DFT results

Within DFT (r2SCAN), HfTi$_4$N$_5$ (I4/m) (anion: N) is found to have a hydrolysis energy (forming NH$_3$) of -1.79 eV per H₂O.